Simulation summary

1. vacancy-ordered double perovskite Cs$_{2}$PtI$_{6}$: r2SCAN+rVV10 electron band mass 0.37 m0
2. tetragonal barium neodymium palladium oxide (BaNd$_{2}$PdO$_{5}$) [#127]: DFT (r2SCAN) electron band mass 3.30 m0